First-principles data

Formula  Space group  Case  Functional  Remark  Thermodynamic transition level ε(0/-1) relative to the valence band maximum at a hydrostatic volumetric strain of -1.5% [eV]  Thermodynamic transition level ε(0/-1) relative to the valence band maximum at a hydrostatic volumetric strain of +1.5% [eV]  CTL (0/-1) referenced to the valence band edge, -2% in-plane biaxial strain on (001) [eV]  CTL (0/-1) from the valence band edge at -1% strain, [100] uniaxial loading, most favourable orientation [eV]  CTL (0/-1) from the valence band edge at +1% strain, [100] uniaxial loading, most favourable orientation [eV]
α-quartz SiO2  P3221  Ge on Si's site next to a vacancy of Si, in its lowest form at each charge  HSE06  depends on the cell's size; the supercell may bias an open shell's anisotropy; not checked against measurements  3.702  3.996  3.286  3.583  3.914